Calculated properties

When Li₃SbO₄ in P2/c is calculated with r²SCAN+rVV10, the formation energy is -2.1 eV per atom.

We ran DFT (r2SCAN) on Zn₂AgBO₄ (010) in Pmn2₁ and found that its surface energy is 0.6 J/m².

We ran an optimally tuned hybrid (PBE-based, with a spin-orbit correction) on Sn₂KRbO₃ in R3̄m and found that its calculated excess of the least direct gap over the band gap, by the optimally tuned hybrid is 0.00 eV.

When Zn₂Li₃F₇ in Cmc2₁ is calculated with DFT (r2SCAN), the magnetic moment is 0.0 μB per atom.